{"formula": "SnTe2", "sg": "Pbca", "xc": "r2SCAN+rVV10", "n(Sn 5s) per atom summed over filled states": 1.9, "EF-referenced center of mass of the occupied Sn 5s partial DOS [eV]": -6.71, "n(Sn 5p) per atom summed over filled states": 2.0, "n(Te 5s) per atom summed over filled states": 1.8, "EF-referenced center of mass of the occupied Te 5s partial DOS [eV]": -12.15, "n(Te 5p) per atom summed over filled states": 4.2}